An O atom (bonded to 2 In and 2 Zn; 2.69 Å from the defect) at an O vacancy holding one H (charge -1; as H on metal; the missing O was bonded to 3 In; nearest metals In at 1.6 Å, In at 1.9 Å, In at 2.1 Å, Zn at 3.0 Å and Zn at 3.3 Å) in low-density amorphous InGaZnO4 (4.75 g/cm³) was studied in HSE06 on r2SCAN geometries (remark: such values missed their lab check; a learned potential made the glass; it may ionize in a larger cell; metals trap two of the electrons, and in HSE06 such forms are almost never as stable as charge +1), where its oxygen-17 quadrupolar coupling C_Q equals -2.25 MHz.